Crystal  Space group  experiment  Functional  Remark  E_form [eV/atom]
ScAgSe2  P3m1  -  PBEsol  -  -1.06
cubic SnMgCs2Cl6  No. 225  -  PET-MAD-S 1.6 (machine-learned potential)  -  -1.96
monoclinic VTaHf2S4Se4  No. 12  -  LDA  doubtful: it includes the strain energy of another functional's geometry  -1.21
moganite (silica)  -  SiO2 (cristobalite): formation enthalpy = -909.5 kJ/mol, or -3.142 eV/atom (298 K)  LDA  doubtful: it includes the strain energy of another functional's geometry  -3.15